When O6 Ti1 Zr5 in P-6 is calculated with DFT-LDA (remark: doubtful: it includes the strain energy of another functional's geometry), the energy of mixing ΔE_mix (reference states: TiO and ZrO, both in space group P-62m) is 23.09 meV/atom.
When O6 Ti5 Zr1 in P-62m is calculated with RPA@r²SCAN, the energy of mixing ΔE_mix (reference states: TiO and ZrO, both in space group P-62m) is 25.09 meV/atom.